{"formula": "Ag2Au2La", "sg": "I4/mmm, No. 139", "xc": "SOGGA", "heat of formation [eV atom⁻¹]": -0.38}
{"formula": "Cd2Pb2Se3Te", "sg": "Pm, No. 6", "xc": "SevenNet-l3i5 (machine-learned potential)", "heat of formation [eV atom⁻¹]": -0.47}
{"formula": "YLaIn4", "sg": "F-43m, No. 216", "xc": "DFT-PBEsol", "heat of formation [eV atom⁻¹]": -0.48}
{"formula": "Cd4MgS5", "sg": "I-4m2, No. 119", "xc": "DFT (r2SCAN)", "heat of formation [eV atom⁻¹]": -0.99}
{"formula": "ilmenite TiNiO3", "xc": "hybrid DFT (HSE06)", "remark": "not the ground state", "heat of formation [eV atom⁻¹]": -2.54, "expt.": "formation enthalpy = -1202.4 kJ/mol (298 K)"}
{"formula": "RbAsS2", "sg": "Cc, No. 9", "xc": "DFT (LDA)", "remark": "doubtful: it includes the strain energy of another functional's geometry", "heat of formation [eV atom⁻¹]": -0.67}
{"formula": "ScSbS2", "sg": "P1", "xc": "PET-MAD-S 1.6 (machine-learned potential)", "remark": "doubtful", "heat of formation [eV atom⁻¹]": -1.42}
{"formula": "CaAgCsH4", "sg": "I4mm, No. 107", "xc": "PET-OMAD-S+D3(BJ) (machine-learned potential)", "remark": "doubtful: it relaxed to a cell whose proportions differ from the given one's by over 8%", "heat of formation [eV atom⁻¹]": -0.02}
{"formula": "TiAu2Li2S4", "sg": "I-42m, No. 121", "xc": "DFT (r2SCAN)", "heat of formation [eV atom⁻¹]": -0.99}
{"formula": "Sn2Ge2Se3Te", "sg": "Pm, No. 6", "xc": "rev-vdW-DF2", "heat of formation [eV atom⁻¹]": -0.30}
{"formula": "GeSiC2", "sg": "R3m, No. 160", "xc": "DFT-PBEsol", "heat of formation [eV atom⁻¹]": 0.06}
{"formula": "Na2KCsTe2", "sg": "P4mm, No. 99", "xc": "DFT-PBEsol", "heat of formation [eV atom⁻¹]": -0.99}
{"formula": "Mg4Rb2KCsP4", "sg": "I4mm, No. 107", "xc": "DFT-PBEsol", "heat of formation [eV atom⁻¹]": -0.65}
{"formula": "CuLaMg2", "sg": "F-43m, No. 216", "xc": "MACE-MPA-0 (machine-learned potential)", "heat of formation [eV atom⁻¹]": -0.10}
{"formula": "CaSb2O6", "sg": "C2/m, No. 12", "xc": "optPBE-vdW", "heat of formation [eV atom⁻¹]": -1.95}
{"formula": "In2Br4ICl", "sg": "Cm", "xc": "r²SCAN+rVV10", "heat of formation [eV atom⁻¹]": -1.22}